{"formula": "Ge–Si bond cleavage in GeH3-SiH3 (a cluster model of SiGe) by F⁻ in aqueous solution", "case": "explicit solvation by 3 extra waters, 1 molar etchant, direct channel, not via an adduct", "xc": "ωB97M-V/C-PCM//B3LYP-D4", "remark": "this method missed its lab check; the change with temperature is unreliable; ωB97M-V's barriers for Ge and SiGe are far above those from measured etch rates", "log10 k (Eyring, per bond, k in s⁻¹, 80 °C, 1 M etchant)": -12.0}
{"formula": "amorphous Ga-Zn oxide (Ga:Zn = 5:1)", "case": "O atom (bonded to 2 Ga; 2.74 Å from the defect) at interstitial H (charge -1; as H on metal; nearest metals Ga at 1.6 Å, Ga at 2.5 Å, Ga at 2.8 Å, Ga at 3.0 Å and Ga at 3.3 Å)", "xc": "r2SCAN", "remark": "not checked against measurements; a learned potential made the glass; usually not the lowest form at this charge; without the cell's charged background, about 0.2 eV higher per unit of positive charge; with the core hole its sign may differ", "O 1s binding energy shift in the initial-state approximation, relative to the O mean in the pristine film [eV]": -1.10, "initial-state O 1s core-level binding energy shift relative to the same atom in the defect-free structure [eV]": -0.03}